DFT results

According to PET-MAD-S 1.6 (machine-learned potential), ZnCu₅Sc₆ (#65) has a bulk modulus B of 81 GPa.
According to rVV10, neutral antisite Zr on the Sn sublattice (Zr_Sn) (site 1 of 2) in Sn₂TaZrS₈ (#10) (24-atom supercell, elemental reference states) has a defect formation enthalpy ΔH_f of -3.03 eV.
According to DFT (PBEsol), a Bi-for-Sn substitution (Bi_Sn) in SnAg₂MgSe₄ (#121) (site fraction 1/4) has a computed energy gap between occupied and unoccupied states of 0.000 eV.
According to mTASK, the (110) face of SnSr₂S₃ (#15) (10.8 Å thick) (remark: doubtful) has a computed band-gap energy of 3.76 eV.
According to r2SCAN+D3(BJ), neutral antisite Ge on the Sn sublattice (Ge_Sn) (site 2 of 2) in ordered Sn₀.₆Ge₀.₄Se₂ (#2) (supercell size: 30 atoms) has an average nearest-neighbor outward relaxation at the defect site of -0.112 Å and a maximum host-atom displacement of 0.127 Å.
At the DFT (PBEsol) level, InNi₃ (#139) (remark: doubtful: the average over energy may be far from the value at the Fermi level itself, and can even change the other way) shows a density of states within about 0.2 eV of the Fermi energy of 1.368 states/eV per atom.
According to rVV10, a neutral Se vacancy (V_Se) (site 4 of 6) in Pt₃HfS₂Se₆ (#8) (supercell size: 24 atoms) (remark: doubtful: it relaxed to a cell whose proportions differ from the given one's by over 8%) has a density of states within about 0.4 eV of the Fermi energy of 0.307 states/eV per atom.
At the MS-B86bl level, the (100) surface of IrPd3 (I4/mmm) (7.8 Å film) shows a density of states within about 0.2 eV of the Fermi energy of 1.427 states/eV per atom.